Calculations on copper at an interstitial site (Cuᵢ) in alpha-Al₂O₃ (R3̄c) (spin-polarized, total moment 1 μB at charge state 0 and 0 μB at charge state -1, not the lowest-energy structure but a metastable one at charge state 0) with DD-r2SCAN (remark: one charge is never the lowest (negative U); one vibration describes it poorly; from an extrapolated curve; such barriers missed their lab check, and real ones can be far lower) yield a classical electron trapping barrier from configuration-coordinate potential energy curves, defect charge 0 before capture of 0.00 eV.

Calculations on dissociative ionization of gaseous MoCl₄Br into MoCl₄ + Br⁺ + 2 e⁻ by electron impact with CCSD(T)//ωB97X-D3(BJ) (remark: not checked against measurements; some of this molecule's thresholds have a large triples correction) yield a thermochemical onset at 0 K of 12.94 eV.

Calculations on an In atom (bonded to 4 O; 3.01 Å from the defect) at an O vacancy with one H 4.4 Å away (charge -1; as H on metal; the missing O was bonded to 3 In; the metals nearest to the vacant site are In at 1.5 Å, In at 2.2 Å, Ga at 2.5 Å, In at 2.7 Å and In at 3.5 Å) in amorphous In-Ga-Zn oxide (In:Ga:Zn = 3:1:2) with DFT (r2SCAN) (remark: not checked against measurements; a learned potential made the glass; it may ionize in a larger cell; metals trap two of the electrons, and in HSE06 such forms are almost never as stable as charge +1; includes a lasting rearrangement of the glass; without the cell's charged background, about 0.2 eV higher per unit of positive charge; with the core hole its sign may differ) yield an initial-state In 1s binding energy relative to the average for indium in the defect-free film of 0.17 eV and a ΔEB(In 1s, initial state) with respect to the same site in the defect-free cell of 0.09 eV.

With TASK on r2SCAN+rVV10 geometries, we obtain for a tetragonal BaTiO₃(001) thin film (space group P4mm) with platinum (001) top and bottom electrodes shorted together (17 cation layers with TiO₂ termination, fcc Pt coherently strained to the film in-plane, ideal abrupt interfaces, single domain, full Al substitution of the outermost cation plane at the top interface, polarization directed away from the bottom interface) (remark: not checked against measurements; carriers spilled into the film in r2SCAN+rVV10, so barriers and fields reflect a pinned band edge, not the interface) a through-thickness electric field in the film (positive along P, negative against it) of -2.2 MV/cm.

Calculations on manganese diffusion by exchange with a vacancy in RuTi (Pm3̄m) (substitutional on the Ru site, paired with V_Ru) with PBEsol on r2SCAN geometries (remark: the same calculation in r2SCAN missed its lab check; an upper bound) yield an activation energy of diffusion at a fixed vacancy concentration of 4.19 eV.

Calculations on an isolated F adatom on Rh(111) with DFT-PBEsol yield an adatom–Rh bond length (shortest) at the most stable site of 2.22 Å, an adatom height at the lowest-energy site, relative to the outermost atom of the clean surface of 1.59 Å, a net Bader charge at the lowest-energy adsorption site of -0.60 e and an adatom local spin magnetic moment, magnitude, by Hirshfeld analysis at the energetically most favorable site of 0.00 μB.

Calculations on the intermediate in the aqueous cleavage of the Si-Si bond of SiF3-SiH2CH3 (a cluster model of carbon-doped silicon) by HF (3 further explicit waters, etchant at 1 mol/L, associative path; at this point: adduct) with B3LYP-D4/C-PCM yield an internuclear distance of the scissile Si–Si bond to the leaving group of 2.343 Å.

Calculations on an O atom (bonded to 1 In and 3 Zn; 2.60 Å from the defect) at an O vacancy holding one H (charge -1; as H on metal; the missing O was bonded to 1 In and 3 Zn; nearest metals Zn at 1.7 Å, Zn at 1.9 Å, Zn at 2.0 Å, In at 2.4 Å and Zn at 3.6 Å) in amorphous In-Ga-Zn oxide (In:Ga:Zn = 1:1:4) with LAK on r2SCAN geometries (remark: such values missed their lab check; a learned potential made the glass; it may ionize in a larger cell; metals trap two of the electrons, and in HSE06 such forms are almost never as stable as charge +1; includes a lasting rearrangement of the glass; the sign means little, as η is near 1) yield an electric quadrupole coupling constant C_Q of the O-17 nucleus of -1.95 MHz.

Calculations on outward F migration at the Si-terminated MoSi₂(101̄1) surface (hexagonal phase) (fluorine at 1.4 atoms per nm², moving from its lowest energy minimum at depths of 2.15 to 4.3 Å to its lowest at depths up to 2.15 Å) with RPBE on rescaled rev-vdW-DF2 geometries (remark: not checked against measurements; metastable, as a structure with a displaced host atom lies lower; the saddle leads to a state with a displaced host atom; not the effective barrier, as the route passes a lower minimum that would trap the atom) yield a saddle-point energy relative to the initial site, ZPE not included of 0.50 eV.

Calculations on the gas-phase dissociative electron attachment e⁻ + GaBr3(SMe2) → GaBr2(SMe2) + Br⁻ with CCSD(T)//ωB97X-D3(BJ) (remark: not checked against measurements) yield a thermochemical onset at 0 K of 0.53 eV.

Calculations on an In atom (bonded to 7 O; to 6 O without the defect; 2.82 Å from the defect) at interstitial H (charge -1; as a hydroxyl; nearest metals In at 2.5 Å, In at 2.5 Å, In at 2.6 Å, In at 2.8 Å and In at 3.2 Å) in amorphous In-Ga-O with In:Ga = 3:1 with HSE06 on r2SCAN geometries (remark: such values missed their lab check, which had only other elements; a learned potential made the glass; metals trap two of the electrons, and in HSE06 such forms are almost never as stable as charge +1; includes a lasting rearrangement of the glass; the sign means little, as η is near 1) yield an indium-115 quadrupolar coupling C_Q of 124 MHz.

With RPBE//rev-vdW-DF2, we obtain for the reaction Ti(CH3)2Cp2* + H* → Ti(CH3)Cp2* + CH4* on N/Ti-terminated TiN(100) (remark: this method puts whole depositions too far uphill) a reaction energy E_rxn, non-interacting separate adsorbates of -0.46 eV.